crystal  space group  case  method  remark  result
AlAsGaN  Pmm2  -  GGA-PBE  -  DOS within ~0.4 eV of EF 0.154 states/eV per atom
NbS3TeW  P3m1  neutral vacant W site (Va_W), 24-site supercell  r2SCAN+rVV10  doubtful  DOS within ~0.4 eV of EF 0.755 states/eV per atom
CoFe  C2/m  neutral vacant Fe site (Va_Fe) (next to 4 Co and 4 Fe), 24-site supercell  GGA-PBE  -  DOS within ~0.4 eV of EF 0.821 states/eV per atom; DOS spin polarization near EF -55.79 %; total magnetic moment per cell 49.93 μB; highest spin magnetic moment among all atomic sites 2.763 μB
MoW3  Cmmm  -  revTPSS  -  DOS within ~0.4 eV of EF 0.508 states/eV per atom
millerite (NiS)  R3m  Cl dopant on a S site (Cl_S), 16.7% Cl doping  r²SCAN  -  DOS within ~0.4 eV of EF 0.633 states/eV per atom
Ir3Y5  P4/ncc  Zr dopant on an Y site (Zr_Y) (10-fold site), 1 in every 20 substituted  GGA-PBE  -  DOS within ~0.4 eV of EF 0.703 states/eV per atom
Cu2GaSr  R-3m  Cd dopant on a Ga site (Cd_Ga), 25% Cd doping  r2SCAN+rVV10  -  DOS within ~0.4 eV of EF 0.443 states/eV per atom
Mo3Fe3N  Fd-3m  neutral Fe vacancy (6-fold site), 28-atom cell  r2SCAN+rVV10  not the ground state  DOS within ~0.4 eV of EF 0.738 states/eV per atom; DOS spin polarization near EF 6.34 %; total magnetic moment per cell 28.26 μB; highest spin magnetic moment among all atomic sites 2.647 μB
Si2Ta  P3212  -  GGA-PBEsol  -  DOS within ~0.4 eV of EF 0.307 states/eV per atom
sudovikovite (PtSe2)  -  neutral vacant Se site (Va_Se), biaxial ε∥ = +1.6% on (0001), 27 atoms/cell  GFN1-xTB (tight binding)  -  DOS within ~0.4 eV of EF 0.469 states/eV per atom
LaAuGe  P63mc  -  rSCAN  -  DOS within ~0.4 eV of EF 0.242 states/eV per atom
CSi5  I-4m2  As dopant on a C site (As_C), 1 in every 5 substituted  r²SCAN  -  DOS within ~0.4 eV of EF 0.119 states/eV per atom
CSi2  P3m1  neutral O interstitial, 24-atom cell  GGA-PBEsol  doubtful: the cells may differ in a second way, such as a distortion that only some of them made, so their differences needn't come from the stated change  DOS within ~0.4 eV of EF 0.165 states/eV per atom
Al2Ge2Y  P-3m1  -  GGA-PBEsol  -  DOS within ~0.4 eV of EF 0.312 states/eV per atom
AsGa6N5  P3m1  -  r2SCAN+D3(BJ)  -  DOS within ~0.4 eV of EF 0.098 states/eV per atom
ScZn12  C2/m  -  rev-vdW-DF2  -  DOS within ~0.4 eV of EF 0.236 states/eV per atom